DFT results

compound	symmetry	functional	high-frequency dielectric constant
KB2F7	C2, No. 5	DFT-r2SCAN	1.75
elpasolite Cs2LiLaCl6	Fm-3m	DFT-r2SCAN	2.83